Simulation summary

HISS run on near-interface Ge dangling bond with three Ge back-bonds at SiO2/Ge(001), depth in Ge = 1.0 Å, relative to interface 2 (remark: one site in one model; shallow levels aren't counted) finished: stable charge state q for EF = EV (Ge) = 0.00 e, q at EF = E_CBM of Ge = -1 e